| Crystal | Theory | Lowest-energy charge state for a mid-gap Fermi level [e] | Most positive stable charge state [e] | Lowest thermodynamically stable charge state [e] |
|---|---|---|---|---|
| Ti substituting for Se in free-standing monolayer 2H-WSe₂ | dielectric-dependent range-separated hybrid r2SCAN | 0.00 | 1 | -1 |
| vanadium on Mo's site in free-standing monolayer MoS2 (2H) under 2% biaxial compression | HSE | -1 | 0.00 | -1 |